Computed values

Ni<sub>3</sub>Fe in #129, (100)-oriented surface, slab thickness = 6.1 Å by r2SCAN+rVV10 (remark: doubtful: it includes the strain energy of another functional's geometry) → surface energy γ 2.83 J/m2
Ti<sub>2</sub>PBi in #194, C-on-P substitution, 1 out of 8 by r2SCAN+SOC → density of states N(E) averaged over approximately E<sub>F</sub> ± 0.4 eV 0.584 states/eV per atom
Ti<sub>3</sub>Cu<sub>4</sub>Ge<sub>2</sub> in #157, neutral Ge on the Cu site (12-fold site), 27 atoms per supercell, pure elements as reference by BEEF-vdW (remark: doubtful: it includes the strain energy of another functional's geometry) → energy of formation 0.38 eV
Mg<sub>2</sub>ScCu in #99 by rev-vdW-DF2 (remark: doubtful: it includes the strain energy of another functional's geometry) → enthalpy of formation -0.12 eV per atom